- subsurface O interstitial in Al$_3$Sc(111) (Al/Sc termination), the most weakly bound atom of an adsorbed layer of 10.3 O atoms/nm² (9 per cell), with the others left on the surface, most stable site 2.15 to 4.3 Å deep: RPBE on rescaled rev-vdW-DF2 geometries (remark: the same calculation in rev-vdW-DF2 missed its lab check on pure metals; the layer reconstructs the surface, and other reconstructions may be lower) energy relative to adsorbed O 1.13 eV
- subsurface interstitial O under the Si-terminated C54-TiSi2(111) surface, axes a < b < c, the most weakly bound atom of an adsorbed layer of 4.4 O atoms/nm² (3 per cell), with the others left on the surface, most stable site 2.15 to 4.3 Å deep: BEEF-vdW on rescaled rev-vdW-DF2 geometries (remark: the same calculation in rev-vdW-DF2 missed its lab check on pure metals; the clean surface is partly reconstructed) energy relative to adsorbed O 2.29 eV
- O at a subsurface interstitial site of Si-terminated tetragonal WSi$_2$(112), the most weakly bound atom of an adsorbed layer of 9.7 O atoms/nm² (8 per cell), with the others left on the surface, most stable site 2.15 to 4.3 Å deep: rev-vdW-DF2 (remark: this method missed its lab check on pure metals; the layer reconstructs the surface, and other reconstructions may be lower) energy relative to adsorbed O 4.12 eV
- O at a subsurface interstitial site of Si-terminated CoSi$_2$(111), the most weakly bound atom of an adsorbed layer of 4.0 O atoms/nm² (2 per cell), with the others left on the surface, most stable site 2.58 to 5.16 Å deep: RPBE on rescaled rev-vdW-DF2 geometries (remark: the same calculation in rev-vdW-DF2 missed its lab check on pure metals; the thin clean slab is slightly more stable with its upper planes slid; a whole plane shifted sideways, so it may depend on the slab's size) energy relative to adsorbed O 1.50 eV